Compound	Theory	Remark	Point-defect segregation energy from bulk TaN (negative if exothermic) [eV]
diffusion of the F interstitial or interstitialcy along the Σ7 (21-30) twin boundary in WC-type TaN	r²SCAN	not checked against measurements	-4.12